DFT results

| Compound | Symmetry | Case | Theory | Remark | Result |
|---|---|---|---|---|---|
| reaction Rh(hfac)(CO)2* + O* → Rh(CF3C(O)CC(CF3)O)(CO)2* + OH* on Rh(111) | - | hfac: hexafluoroacetylacetonate | rev-vdW-DF2 | this method puts whole depositions too far uphill | ΔE of reaction with adsorbates at infinite separation 0.58 eV |
| clean Mo(110) | - | C atom (in C8H10O2Ru; bonded to 3 C and Ru; one of 2 alike) of the adsorbed product of the step Ru(dmbd)(CO)3 → Ru(dmbd)(CO)2* + CO* (dmbd = 2,3-dimethylbutadiene), adsorbed at a surface density of 0.89 × 10¹⁴ per cm² | r2SCAN on r2SCAN+rVV10 geometries | the product may have lower forms; a charge-transfer final state, so the main line may lie higher | atoms-in-molecules (AIM) charge on C with the core vacancy present and its charge counted -1.19 e; adsorbate's uptake of Bader electrons in response to core ionisation (overstates the charge transfer) 0.86 |
| amorphous Al2O3 with 7.2 OH/nm² | - | HfI4 adsorbed, cell footprint 1.11 nm² | optB88-vdW//r2SCAN+rVV10 | not checked against measurements; includes a surface proton's move; one patch of a glass that a learned potential made; the slab has a lower form | adsorption energy of the intact molecule, negative when bound -2.19 eV |
| 3C-SiC | F-43m | interstitial P, with the pure elements as reservoirs | rev-vdW-DF2 with HSE06 band edges | a lower state may be missing; not checked against measurements | midgap formation energy 8.01 eV; equilibrium charge state for a mid-gap Fermi level 2 e |